Formula, Space group, Method, Minimum first-shell coordination distance d_min of Si [Å], Distance from Si to its farthest first-shell neighbor [Å]
Si6Ge5C, Cm, DFT (r2SCAN), 1.970, 2.351
GeSiO4, P2_1/c, DFT (PBE), 1.768, 1.868
WMoGe2Si2, Cm, DFT (r2SCAN), 2.608, 2.738
Pt2Pd3RuSi3, Pm, DFT (r2SCAN), 2.355, 2.614
SnGeSi4O12, C2, DFT (PBE), 1.625, 1.646
beta-Lu2Si2O7, -, DFT (PBEsol), 1.634, 1.643
TiSiO4, P2, DFT (PBE), 1.630, 1.637
GeSiN2O, Cm, DFT (PBE), 1.655, 1.757
GeSi2, Cm, DFT (PBE), 2.363, 2.438
Ge3Si3N8, Pm, DFT (PBEsol), 1.725, 1.770
RuNiSi2, P2_1, DFT (PBEsol), 2.354, 2.914
GeSi2N4, Cc, DFT (PBE), 1.728, 1.786
W3MoSi8, C2/m, DFT (PBEsol), 2.585, 2.626
SiGe, Pm, DFT (PBE), 2.388, 2.452
Mg2CdIn2SiO8, Cm, DFT (r2SCAN), 1.655, 1.796
PdNi3Si4, Pm, DFT (LDA), 2.218, 2.748